DFT results

Within r2SCAN meta-GGA, YNi2P2 (I4/mmm) is found to have a CIE L* of 72, a color coordinate a* of 1, a CIELAB b* of 0.00 and a C* (CIELAB color) of 1. Rb2ZnP2Se6 (P-1) was studied in r²SCAN+rVV10 shifted to the HSE06 gap, where its absorption threshold for vertical transitions at α = 1 μm⁻¹ equals 2.97 eV, its computed absorption onset energy minus bandgap equals 0.14 eV, its absorption threshold for vertical transitions at α = 10 μm⁻¹ equals 3.47 eV, its α_dir(589 nm) equals 0.00 per μm and its maximum theoretical PV efficiency for a 0.5-micrometer-thick absorber (direct absorption only) equals 5.0 %. CaPdAu2 (R-3m) was studied in r2SCAN meta-GGA, where its resistivity × MFP, worst axis equals 20.3 ×10⁻¹⁶ Ω m². CsCl-type USb was studied in r²SCAN+rVV10, where its net spin moment equals 1.5 μB per atom. Within r²SCAN+rVV10, C26H20Mn2N4O12P2 (P-1) is found to have an elastic stiffness C44 of 9.4 GPa, an elastic stiffness C55 of 7.3 GPa, an elastic stiffness C66 of 4.9 GPa, an elastic stiffness C14 of 1.2 GPa, an elastic stiffness C15 of -2.0 GPa and an elastic stiffness C16 of -1.5 GPa. Within r²SCAN+rVV10, K2ReOBr5 (I4mm) is found to have an absolute value of the nuclear quadrupole coupling constant of rhenium of 791 MHz, a maximum rhenium nuclear quadrupole resonance (NQR) frequency of 237 MHz, a Vzz at the O nucleus of -6.97 ×10²¹ V/m², an EFG asymmetry parameter η at the O site of 0.00, an absolute value of the nuclear quadrupole coupling constant of oxygen of 4.32 MHz and a maximum oxygen nuclear quadrupole resonance (NQR) frequency of 1.29 MHz. C21H16OS (P-1) was studied in r²SCAN+rVV10 shifted to the HSE06 gap, where its absorption threshold for vertical transitions at α = 1 μm⁻¹ equals 3.51 eV, its computed absorption onset energy minus bandgap equals 0.03 eV, its absorption threshold for vertical transitions at α = 10 μm⁻¹ equals 3.58 eV, its α_dir(589 nm) equals 0.00 per μm and its maximum theoretical PV efficiency for a 0.5-micrometer-thick absorber (direct absorption only) equals 1.2 %. BaMg4AgZn2 (R-3m) was studied in r2SCAN meta-GGA, where its computed bandgap equals 0.0 eV.